{"formula": "trigonal Cu₂Al₃", "sg": "P3̄m1", "case": "substitutional iridium impurity at the aluminum site (11-fold site), 1/18 substitution", "xc": "DFT-r2SCAN", "D(E) averaged from about 0.4 eV below to about 0.4 eV above EF [states/eV per atom]": 0.216}
{"formula": "hexagonal CaLaPt₄Sn₂", "sg": "P6̄m2", "case": "neutral calcium self-interstitial, cell size N_atoms = 32", "xc": "DFT-HSE06", "D(E) averaged from about 0.4 eV below to about 0.4 eV above EF [states/eV per atom]": 0.348}